First-principles data

Formula, Case, Method, Remark, Result
Rh (111)/Sc2Si2O7 (111) (thortveitite structure) interface, -, r2SCAN+rVV10, this method failed a lab check: a work of adhesion's change between two substrates, interface separation energy 0.99 J/m2; work of adhesion Wad (at most 2γ_metal) 0.99 J/m2; wetting angle θ 129 degrees
crystalline Nb3Hf on amorphous ZrO2, -, r2SCAN, a learned potential made the glass; this method failed its lab check, eWF 3.765 eV
substitutional C on the Si site at the NiSi(100)/Si(111) interface, 1.3·10¹⁴ at./cm², r2SCAN, another sort of site lies lower; the contact is strongly strained; an idealized interface; this method failed its lab check, solute segregation energy ΔE_seg referenced to a bulk-like site in Si -0.33 eV; bulk-to-interface segregation energy ΔE_seg (NiSi bulk reference) -2.27 eV; impurity energy in bulk NiSi relative to bulk silicon 1.94 eV
Ag(001) on HfGeO4(001) (scheelite structure), -, r2SCAN+rVV10, -, film–substrate separation 2.31 Å
SiO2 (101) [P41212] grown on WC (11-20), -, r2SCAN+rVV10, an idealized interface; this method failed its lab check, clamped-ion inverse interface capacitance 0.1 m²/F; extra SiO₂-equivalent thickness with electronic screening only 0.0 Å
SiC2N4 (100) with a SnF4 (001) overlayer, -, r2SCAN+rVV10 with HSE06 band edges, -, valence band discontinuity ΔEv (positive if higher in SnF4) -3.51 eV; conduction band discontinuity ΔEc (positive if higher in SnF4) -3.53 eV
Ti (10-10)/CdAs2 (110), -, r2SCAN+rVV10 with HSE06 band edges, this method failed a lab check: a barrier's change between two metals on one substrate, electron injection barrier 0.25 eV; hole injection barrier 0.66 eV
Ta2N (10-10) grown on Ca3Ti2O7 (110), -, r2SCAN+rVV10, -, closest atomic contact across the interface 1.92 Å; dipole-induced potential shift at the interface 1.17 eV
"Hg0.375Mg0.625S0.875Se0.125/Hg0.125Cd0.875S0.4375Se0.5625 heterojunction, coherently strained to (001)-oriented InP", -, HSE06 + spin-orbit coupling, -, conduction band discontinuity ΔEc (positive if higher in Hg0.125Cd0.875S0.4375Se0.5625) -0.418 eV; valence band discontinuity ΔEv (positive if higher in Hg0.375Mg0.625S0.875Se0.125) -0.418 eV; theoretical band gap Eg of Hg0.375Mg0.625S0.875Se0.125 2.186 eV; theoretical band gap Eg of Hg0.125Cd0.875S0.4375Se0.5625 1.350 eV
GaN–amorphous Zr0.8Sc0.2O1.16N0.5 interface, -, r2SCAN with hybrid band edges, a learned potential made the glass, hole injection barrier 0.045 eV
crystalline Ti3Nb on amorphous Al2O3, -, r2SCAN, a learned potential made the glass; this method failed its lab check, eWF 3.811 eV
monolayer WSe2 on Mo(110), -, r2SCAN+rVV10, -, unrelaxed W_sep 1.277 J/m2; vertical separation dz at the interface 2.534 Å; WF of the contact 4.770 eV; change in E_vac after adding the 2D layer -0.584 eV
"crystalline Mo3AlN4 on amorphous Al2O3, with 4.5 O/nm² at the interface", -, r2SCAN, a learned potential made the glass; this method failed its lab check, eWF 5.138 eV
R32 Ni3S2(01-12) on P-3m1 MgCl2(0001), -, r2SCAN+rVV10 with HSE06 band edges, this method failed a lab check: a barrier's change between two metals on one substrate, electron injection barrier 2.29 eV; hole injection barrier 4.71 eV
CaCN2 (11-20) grown on tetragonal BaTiO3 (110), -, r2SCAN+rVV10, -, work of separation per unit area 1.29 J/m2; closest atomic contact across the interface 2.14 Å; dipole-induced potential shift at the interface -0.65 eV
Si2N2O (110) grown on body-centered cubic W (100), -, r2SCAN+rVV10, this method missed its lab check, "film material's bulk k-value (static, out-of-plane) 5.92; bulk high-frequency dielectric constant of the film material along the film normal 3.20"
cubic C (100) grown on Pd (100), -, r2SCAN+rVV10, this method missed its lab check, high-frequency relative permittivity ε∞ of the film normal to the interface 5.82
film of CuGa2 on GaN (0001), -, r2SCAN, -, interface energy per unit area 0.90 J/m2
TaC (100) grown on Mg3Nb6O11 (01-12), -, r2SCAN+rVV10, this method failed a lab check: work of separation, work of separation per unit area 2.11 J/m2
Mo2N (100) grown on Pr2O2Te (102), -, r2SCAN+rVV10, this method failed a lab check: work of separation, work of separation per unit area 1.33 J/m2
bilayer Hf2PTe2, -, r2SCAN+rVV10, -, interfacial normal stiffness 49.9 GPa/nm; shear stiffness 17.3 GPa/nm; vertical gap between the layers' outermost atomic centres 3.353 Å
Pt on Ga2AsP(001), -, r2SCAN with HSE06 band edges, this method failed a lab check: a barrier's change between two contacts on one III–V crystal; this method failed a lab check: a barrier's change between two nitrides or other such compounds on Si or Ge, electron injection barrier 1.23 eV; hole injection barrier 0.58 eV
"Si0.53125Ge0.34375Sn0.125/Si0.21875Ge0.78125 heterojunction, coherently strained to (110)-oriented Ge", -, HSE06 + spin-orbit coupling, -, conduction band discontinuity ΔEc (positive if higher in Si0.21875Ge0.78125) 0.138 eV; valence band discontinuity ΔEv (positive if higher in Si0.53125Ge0.34375Sn0.125) -0.092 eV; theoretical band gap Eg of Si0.53125Ge0.34375Sn0.125 0.786 eV; theoretical band gap Eg of Si0.21875Ge0.78125 0.832 eV
"GaN/Al0.125Ga0.875N heterojunction, coherently strained to (0001)-oriented Al0.3125Ga0.6875N", -, HSE06 + spin-orbit coupling, -, conduction band discontinuity ΔEc (positive if higher in Al0.125Ga0.875N) 0.137 eV; theoretical band gap Eg of GaN 3.272 eV; theoretical band gap Eg of Al0.125Ga0.875N 3.517 eV